{"compound": "MgZn3Se4", "space_group": "P-43m", "system": "Si on Se's site, an ordered alloy", "method": "r²SCAN with HSE06 band edges", "remark": "a further charge may be stable", "maximum stable charge state [e]": 4}
{"compound": "Al4Sb3As", "space_group": "P-43m", "system": "H on As's site, an ordered alloy", "method": "DD-RSH-CAM", "maximum stable charge state [e]": 2, "lower end of the stable charge-state range [e]": -2}
{"compound": "zinc blende gallium monophosphide", "space_group": "F-43m, cubic", "system": "Pt interstitial (Pt_i)", "method": "hybrid DFT (HSE06)", "remark": "a lower state may be missing; a further charge may be stable; a charge may not be stable; this method missed its lab check", "maximum stable charge state [e]": 2}
{"compound": "ordered In0.5Al0.5P", "space_group": "P-4m2, tetragonal", "system": "O atom occupying a P lattice site (OP)", "method": "r²SCAN with HSE06 band edges", "remark": "a further charge may be stable; this method missed its lab check", "maximum stable charge state [e]": 1, "lower end of the stable charge-state range [e]": -1}
{"compound": "ordered Ga0.75Al0.25P", "space_group": "P-43m, cubic", "system": "Cu interstitial (Cu_i), alloy with an ordered atomic arrangement", "method": "hybrid DFT (HSE06)", "remark": "a lower state may be missing; this method missed its lab check", "maximum stable charge state [e]": 1, "lower end of the stable charge-state range [e]": 0.00}
{"compound": "ordered Mg0.5Zn0.5O", "space_group": "Pmc21, orthorhombic", "system": "S atom occupying an O lattice site (SO), ordered alloy, substitution at a 2a site surrounded by 2 magnesium and 2 zinc atoms, on average 1.98 Å away", "method": "r²SCAN with HSE06 band edges", "remark": "a further charge may be stable", "maximum stable charge state [e]": 2, "lower end of the stable charge-state range [e]": 0.00}
{"compound": "zircon-type ZrSiO4", "system": "N atom occupying an O lattice site (NO)", "method": "DD-RSH-CAM", "remark": "a further charge may be stable; the carriers may be the host's own; a charge may not be stable; this method missed its lab check", "maximum stable charge state [e]": 5}